Calculated properties

monoclinic Ta2NbS6 (space group C2/m, no. 12) by r2SCAN+rVV10 => width of the photon-energy range with hyperbolic dispersion 0.50 eV, average imaginary part of the interband relative permittivity (800–2500 nm) 9.9
monoclinic BaCa2Pd2 (space group C2/m, no. 12) by DFT-r2SCAN => width of the photon-energy range with hyperbolic dispersion 0.00 eV, average imaginary part of the interband relative permittivity (800–2500 nm) 26